Calculated properties

According to rev-vdW-DF2, SiH₄ adsorbed on the Si-terminated NiSi₂(111) surface pre-covered by 15.6 Ni nm⁻² (simulation cell of 1.15 nm² in the surface plane) has a shortest Si–Ni bond length between adsorbate and surface of 2.40 Å, a shortest H–Ni bond length between adsorbate and surface of 1.54 Å and a longest Si–H bond in the adsorbed species of 1.76 Å.